gas-phase protolysis Pt(MeCp)(CH3)3 + CH3OH → Pt(CH3O)(CH3)3 + MeCpH, MeCpH: 1-methylcyclopentadiene
functional: PW6B95-D3(BJ)//ωB97X-D3(BJ)
remark: the same calculation in ωB97M-V missed its lab check on activation energies; the saddle lies below the separated products
298 K activation enthalpy for the singlet channel measured from the separated-reactant asymptote: 88.2 kJ/mol

gas-phase reaction Ru(thd)2(CO)2 + NH3 → Ru(NH2)(thd)(CO)2 + Hthd, thd: 2,2,6,6-tetramethyl-3,5-heptanedionato
functional: ωB97M-V//PBE0-D3(BJ)
remark: not checked against measurements; the saddle lies below the separated products; the barrier from the reactants' complex may be much higher
apparent enthalpy barrier of the single step at 298 K, relative to infinitely separated reactants: 134.2 kJ/mol
Δ‡G (one step, 298 K, 1 bar, from separated reactants): 179 kJ/mol
Δ‡G (one step, 500 K, 1 bar, from separated reactants): 210 kJ/mol
Δ‡G (one step, 700 K, 1 bar, from separated reactants): 242 kJ/mol

NbCl5 + SiH2Cl2 → Nb(SiHCl2)Cl4 + HCl (silylation, gas phase)
functional: PW6B95-D3(BJ)//ωB97X-D3(BJ)
remark: not checked against measurements
298 K activation enthalpy for the singlet channel measured from the separated-reactant asymptote: 110.3 kJ/mol

the gas-phase reaction Si(CH3)3(NHSi(CH3)3) + Si(OH)2(OSiH3)2 → Si(CH3)3(OSi(OH)(OSiH3)2) + Si(CH3)3(NH2), second reactant: a molecular model of a geminal silanol; surface modeled: silica
functional: PBE0-D3(BJ)//ωB97X-D3(BJ)
remark: not checked against measurements
298 K activation enthalpy for the singlet channel measured from the separated-reactant asymptote: 49.5 kJ/mol